r2SCAN with a full core hole run on amorphous InGaZnO4 (cooled at 3 K/ps), mean spectrum of 8 random O atoms, defect-free, quenched sample 1, 1 eV broadening, energy scale calibrated to ZnO's measured peak (remark: such values missed their lab check; a learned potential made the glass) finished: photon energy at which the O K-edge absorption cross section first reaches 0.25 Mb = 532.14 eV, O K-edge absorption centroid position in the 528–548 eV window = 538.50 eV, O K-edge NEXAFS peak energy (sole peak) = 534.3 eV
LAK with a full core hole on r2SCAN geometries run on amorphous indium-gallium oxide (1:1 In:Ga), O atom (neighbours Ga at 1.88 Å (which has 5 O), In at 2.05 Å (6 O), In at 2.32 Å (7 O)), defect-free, melt-quenched sample 1, broadened by 1 eV, energy scale aligned to the experimental peak of ZnO (remark: such values missed their lab check; a learned potential made the glass) finished: photon energy at which the O K-edge absorption cross section first reaches 0.25 Mb = 531.27 eV, O K-edge absorption centroid position in the 528–548 eV window = 538.37 eV, O K-edge XAS peak position (1st of 2 peaks) = 533.2 eV, O K-edge XAS peak position (peak 2 of 2) = 538.4 eV
LAK with a full core hole on r2SCAN geometries run on amorphous In-Ga-Zn oxide (In:Ga:Zn = 2:1:1), O atom (neighbours Ga at 1.85 Å (which has 5 O), In at 2.08 Å (6 O), In at 2.13 Å (6 O)), defect-free, quenched sample 2, 1 eV broadening, energy scale calibrated to ZnO's measured peak (remark: such values missed their lab check; a learned potential made the glass) finished: photon energy at which the O K-edge absorption cross section first reaches 0.25 Mb = 532.08 eV, O K-edge absorption centroid position in the 528–548 eV window = 539.08 eV, O K-edge XAS peak position (1st of 3 peaks) = 533.6 eV, O K-edge XAS peak position (peak 2 of 3) = 538.9 eV, E_peak (O K-edge absorption, peak 3 of 3) = 540.8 eV